Computed values

Compound & Case & Method & Remark & Result \\
\hline
Si$_{0.5}$Ge$_{0.5}$(100)-(2×1) with one H on each dimer atom, then O added at 13.1 per nm² & recoil ejection of H from the surface, H knocked outward at 0° to the surface normal, no atom higher, 1 H-O bond to the substrate, 1.22 nm² supercell at 0 K & RPBE on r2SCAN geometries & not checked against measurements & neutral H removal energy at frozen geometry 4.93 eV \\
rearranged form of amorphous InGaZnO4 with OH, then modified (OH replaced by Br: 3.4 per nm²) & recoil ejection of Zn from the surface, kick along the outward normal to the Zn atom, which has 3 Zn-O and 1 Zn-Br bonds to the surface and lies 1.80 Å below the highest atom, 1.16 nm² cell at 0 K & r2SCAN+rVV10 on r2SCAN geometries & not checked against measurements; a learned potential made the glass & neutral Zn removal energy at frozen geometry 7.62 eV \\
clean Cu(110) surface after addition of 1.4 Br/nm² & recoil ejection of Br from the surface, primary knock-on atom Br in the topmost position, 2 Br–Cu bonds to the slab, directed along the normal toward vacuum, 0.72 nm² cell, 0 K & DFT (r2SCAN) & this method missed its lab check on differences between elements' cohesive energies & neutral Br removal energy at frozen geometry 3.44 eV \\
initially bare Mo(100), then modified (added F: 7.6 per nm²) & recoil ejection of MoF from the surface, kick along the outward normal to the group MoF as a whole with ligands that it shared with its neighbours, which has 9 Mo-Mo, 1 Mo-F and 1 F-Mo bonds to the surface and whose Mo lies 1.52 Å below the highest atom, 0.79 nm² cell at 0 K & DFT (r2SCAN) & this method missed its lab check on differences between elements' cohesive energies & energy cost of removing a neutral MoF group with both fragment and surface held rigid 7.80 eV \\
rearranged form of amorphous Al2O3 with OH & recoil ejection of H from the surface, kick along the outward normal to the H atom, which has 1 H-O bond to the surface and is outermost, 1.11 nm² cell at 0 K & PBEsol on r2SCAN geometries & not checked against measurements; a learned potential made the glass & neutral H removal energy at frozen geometry 5.68 eV \\
Si(110), with one H on each top Si atom, then modified (added HF: 0.8 per nm²) & recoil ejection of SiHF from the surface, kick along the outward normal to the group SiHF as a whole, which has 2 Si-Si bonds to the surface and whose Si lies 1.45 Å below the highest atom, 1.25 nm² cell at 0 K & RPBE on r2SCAN geometries & the same calculation in r2SCAN missed its lab check on differences between elements' cohesive energies & energy cost of removing a neutral SiHF group with both fragment and surface held rigid 4.04 eV \\
amorphous HfO2 with 6.7 OH per nm², then modified (added HCl: 0.8 per nm²) & recoil ejection of Cl from the surface, kick along the outward normal to the Cl atom, which has 1 Cl-Hf bond to the surface and lies 1.27 Å below the highest atom, 1.19 nm² cell at 0 K & HSE06 on r2SCAN geometries & not checked against measurements; a learned potential made the glass & neutral Cl removal energy at frozen geometry 5.68 eV \\